First-principles data

[GGA-PBEsol] monoclinic BeCdHgTe3 (No. 8), (010)-oriented surface, 8.7 Å thick film: surface energy σ = 0.24 J/m²